DFT results

FeMg6O8 (Fm-3m) / DFT (r2SCAN) / largest atomic moment 3.18 μB / magnetisation 0.32 T / lead of parallel spins over the best other order 8 meV per magnetic atom
ZrGe (Pnma), (101) surface, slab: large / DFT (r2SCAN) / adsorption energy of F by r2SCAN -3.004 eV